r²SCAN run on Zn₂V₂O₇ (zinc pyrovanadate) (P1̄) finished: energy of formation = -2.2 eV/atom
vdW-DF3-opt2 run on alpha-SnSe (Pnma) finished: energy of formation = -0.5 eV/atom; vs experiment: formation enthalpy -0.448 eV/atom
r²SCAN+U run on GeMn₆O₈ (I4̄) finished: energy of formation = -1.8 eV/atom
r²SCAN+rVV10 run on InCr2BS6 (R-3) finished: energy of formation = -0.8 eV/atom
r²SCAN+rVV10 run on CrPdSe₃ (P3̄1m) finished: energy of formation = -0.5 eV/atom
GGA-PBEsol run on GaIr₂Mn (P4/mmm) finished: energy of formation = -0.3 eV/atom
r²SCAN+U run on CrO₅PtY (P2₁/c) finished: energy of formation = -2.2 eV/atom
r²SCAN run on B₂O₃ (boron oxide) (R3̄c) finished: energy of formation = -2.5 eV/atom; vs experiment: B2O3 (amorphous): formation enthalpy -297.6 kcal/mol (298 K, glass)
r²SCAN run on MgScSbO5 (P-1) finished: energy of formation = -2.7 eV/atom
r²SCAN+rVV10 run on Bi₃InMnSc (R3m) finished: energy of formation = -0.2 eV/atom
r²SCAN+rVV10 run on XeBr2 (P4/m) finished: energy of formation = 0.0 eV/atom
r²SCAN run on N₅ScW₂ (C2/c) finished: energy of formation = -0.8 eV/atom
r²SCAN run on AgPt₃Ti₂ (Pmm2) finished: energy of formation = -0.8 eV/atom
r²SCAN run on Co₂Cu₂H₅Ni₆ (P3̄m1) finished: energy of formation = 0.0 eV/atom
r²SCAN run on BGa₆ (Pma2) finished: energy of formation = 0.1 eV/atom
r²SCAN run on NiSc2Ti3N6 (C2/m) finished: energy of formation = -1.7 eV/atom